{"formula": "Mg4Ga2N", "sg": "I41/amd", "case": "(110) surface, 4.5 Å film", "xc": "HSE06", "remark": "doubtful: it includes the strain energy of another functional's geometry", "surface energy per unit area [J/m²]": 1.12}
{"formula": "NiAgCu2", "sg": "#139", "case": "(100) slab, slab thickness = 3.7 Å", "xc": "PET-OMat-S (machine-learned potential)", "surface energy per unit area [J/m²]": 1.30}
{"formula": "Ca2ScBiO6", "sg": "#14", "case": "(010) slab, slab thickness = 5.8 Å", "xc": "MS1", "remark": "doubtful: it includes the strain energy of another functional's geometry", "surface energy per unit area [J/m²]": 1.19}
{"formula": "RbO2", "sg": "#15", "case": "(010) slab, slab thickness = 6.8 Å", "xc": "LDA", "remark": "doubtful: it includes the strain energy of another functional's geometry", "surface energy per unit area [J/m²]": 0.33}
{"formula": "ZrNi2Si", "sg": "#194", "case": "(10-10) slab, slab thickness = 6.8 Å", "xc": "HSE06", "remark": "doubtful: it includes the strain energy of another functional's geometry", "surface energy per unit area [J/m²]": 2.66}
{"formula": "α-YSF", "sg": "#129", "case": "(100) slab, slab thickness = 3.7 Å", "xc": "SG4", "remark": "doubtful: it includes the strain energy of another functional's geometry", "surface energy per unit area [J/m²]": 0.49}
{"formula": "Zr2RhAu6", "sg": "#12", "case": "(001) slab, slab thickness = 12.5 Å", "xc": "HSE06", "remark": "doubtful: it includes the strain energy of another functional's geometry", "surface energy per unit area [J/m²]": 1.62}
{"formula": "Sc2Rh4Pt2B", "sg": "#139", "case": "(101) slab, slab thickness = 4.6 Å", "xc": "PBEsol", "surface energy per unit area [J/m²]": 2.23}
{"formula": "Pt3Pd2", "sg": "#139", "case": "(110) slab, slab thickness = 7.8 Å", "xc": "PBEsol", "surface energy per unit area [J/m²]": 2.11}
{"formula": "Ti3InN", "sg": "C2/m", "case": "(100) surface, 17.7 Å film", "xc": "WC", "remark": "doubtful: it includes the strain energy of another functional's geometry", "surface energy per unit area [J/m²]": 1.81}
{"formula": "InAlAsSb", "sg": "#156", "case": "(11-20) slab, slab thickness = 4.3 Å", "xc": "r²SCAN", "surface energy per unit area [J/m²]": 0.42}
{"formula": "Rh2CuAl", "sg": "Fm-3m", "case": "(110) surface, 4.2 Å film", "xc": "r²SCAN", "surface energy per unit area [J/m²]": 2.14}